cubic strontium difluoride (Fm-3m, No. 225), initial structure: Pnma; TM (remark: doubtful: it includes the strain energy of another functional's geometry); E − E_fluorite: -0.02 meV/atom
BaF2 (P63/mmc); optB88-vdW; E − E_fluorite: 58.32 meV/atom
calcium difluoride (Pnnm, No. 58); PET-OMAD-S (machine-learned potential); E − E_fluorite: 62.12 meV/atom